{"compound": "parallel bilayer of BN midway between Ab Bc and Ab Ca stacking", "system": "bottom-up stacking notation, uppercase anions, clamped-ion calculation in an external out-of-plane field D/ε0 (up is positive)", "method": "rev-vdW-DF2", "remark": "not checked against measurements", "energy relative to Ab Bc stacking at -2 V/nm [meV per unit cell]": 3.37, "energy relative to Ab Bc stacking at -1 V/nm [meV per unit cell]": 3.77, "energy relative to Ab Bc stacking at -0.4 V/nm [meV per unit cell]": 4.01, "energy relative to Ab Bc stacking at 0 V/nm [meV per unit cell]": 4.18, "energy relative to Ab Bc stacking at 0.4 V/nm [meV per unit cell]": 4.34, "energy relative to Ab Bc stacking at 1 V/nm [meV per unit cell]": 4.58}